First-principles data

| compound | system | theory | remark | solution energy (rutile GeO$_2$ consumed, monoclinic ZrO$_2$ formed) [eV per Ge] |
|---|---|---|---|---|
| M-phase (P21/c) ZrO$_2$ (-111) film with 6 layers of metal ions and vacuum on both sides | with 2 H2O taken up on each face, doped with 1 Ge for Zr per 44 Å² cell, dopants in the outermost cation layer | r²SCAN+rVV10 | not checked against measurements | 0.479 |